tetragonal MgCu2SiTe4 [I-42m, #121] by r2SCAN => r2SCAN phonon thermal conductivity in the a direction at 300 K from Boltzmann transport theory 6.61 W/m·K, κL along b at 300 K (r2SCAN, phonon BTE) 6.61 W/m·K, κL along c at 300 K (r2SCAN-BTE) 5.23 W/m·K, r2SCAN BTE mean free path Λ50 at 50% thermal conductivity accumulation at 300 K 112.4 nm, κL (avg., isotopically pure, 300 K, r2SCAN-BTE) 6.28 W/m·K, 4-phonon to total scattering rate ratio for heat-carrying modes (phonon BTE, r2SCAN, 300 K) 17.0 %
Sr4Rh3C5 [C2/m] by PBEsol => shear elastic modulus 28 GPa, tensile modulus 75 GPa
AgGa2AsTe2 [I-4m2] by r2SCAN+rVV10 => heat of formation -0.31 eV atom⁻¹
monoclinic V3SrO8 [C2/c, #15] by r2SCAN+U => heat of formation -2.64 eV atom⁻¹